DFT results

Q: What does PBEsol on HSE06 geometries give for the (Ca_Ga–Ca_Ga) defect complex in wurtzite gallium nitride in P6_3mc, #186 (q = -1, S = 1/2, approximate Cs symmetry)?
A: The integrated spin density summed over all Ca sites is 0.04 electrons, the integrated spin density summed over all Ga sites is 0.00 electrons and the integrated spin density summed over all N sites is 0.95 electrons.

Task: estimate the r²SCAN on HSE06 geometries result for the (Ca_Y–Si_Y) defect complex in cubic yttrium oxide in Ia-3, #206 (S = 1/2 center of charge -1 and roughly C1 symmetry, on one Y site coordinated by 6 O at 2.28 Å on average and another by 6 O at 2.28 Å on average) (remark: this charge is never the stable one).
Answer: integrated spin density summed over all Ca sites 0.00 electrons, integrated spin density summed over all O sites 0.38 electrons, integrated spin density summed over all Si sites 0.01 electrons and integrated spin density summed over all Y sites 0.61 electrons